Simulation summary

According to PBEsol, Ba<sub>2</sub>OFCl in #67 (remark: doubtful) has a direction-averaged hole mass m<sub>h</sub> (harmonic mean) of 2.928 mₑ.